[DFT-r2SCAN] interstitial B near the interface of HfO2/SiO2 on Si(001) (model 2), 0.0 Å into the amorphous SiO2 from interface 3, the second interface of SiO2 with HfO2, bonded to 2 O at charge +3, bonded to 2 Hf + 1 O at charge -1 (remark: one site in one model; shallow levels aren't counted; includes a wider rearrangement of the stack; the defect moves or rebonds away from this site; its depth differs with its charge): defect charge stable across the Si bandgap = 1 e
[HISS] O dangling bond (backed by one Si) with F in place of the O near the interface of SiO2 on Si(001) (model 2), at a depth of 3.8 Å in amorphous SiO2 from interface 2 (remark: one site in one model; shallow levels aren't counted): defect charge stable across the Si bandgap = 0.00 e